Simulation summary

DFT-HSE06 predicts that tetragonal C$_{20}$H$_8$O$_6$ (I4$_1$md, tetragonal) has a theoretical direct band gap of 2.71 eV and a theoretical SOC-corrected band gap of 2.68 eV.
DFT-HSE06 predicts that rhombohedral AmMn$_3$Ba$_4$O$_{12}$ (R$\bar{3}$m, rhombohedral) has a theoretical direct band gap of 2.90 eV.
DFT-HSE06 predicts that tetragonal RaK$_2$F$_4$ (I4$_1$/amd, tetragonal) has a theoretical direct band gap of 7.57 eV, a theoretical SOC-corrected band gap of 7.33 eV and a theoretical lowest direct energy gap with spin–orbit effects of 7.33 eV.
DFT-HSE06 predicts that triclinic C$_{14}$H$_{22}$Cl$_4$N$_2$NiO$_{10}$ (P$\bar{1}$, triclinic) has a theoretical direct band gap of 4.93 eV.
DFT-HSE06 gives GeClF (P1) a theoretical direct band gap of 5.22 eV and a theoretical SOC-corrected band gap of 5.12 eV.
DFT-HSE06 predicts that HfS2Cl2 (C2/m) has a theoretical direct band gap of 2.55 eV, a theoretical SOC-corrected band gap of 2.55 eV and a theoretical lowest direct energy gap with spin–orbit effects of 2.55 eV.
r2SCAN+rVV10 predicts that K3Y3ZrSe8 (R-3m) has a theoretical direct band gap of 1.75 eV.
DFT-HSE06 gives 3R-zirconium(II) chloride (R3m, rhombohedral) a theoretical direct band gap of 2.04 eV and a theoretical SOC-corrected band gap of 1.35 eV.
r2SCAN+rVV10 predicts that CsErCdTe3 (Cmcm) (remark: 4f levels left out) has a theoretical direct band gap of 1.89 eV, a theoretical SOC-corrected band gap of 1.58 eV and a theoretical lowest direct energy gap with spin–orbit effects of 1.64 eV.
DFT-HSE06 predicts that triclinic PuAuF$_6$ (P$\bar{1}$, triclinic) has a theoretical direct band gap of 2.48 eV.
DFT-HSE06 predicts that CPONCl2 (P21/c) has a theoretical direct band gap of 4.87 eV and a theoretical SOC-corrected band gap of 4.85 eV.
DFT-HSE06 gives NaCaPuCl6 (P-31c) a theoretical direct band gap of 3.69 eV.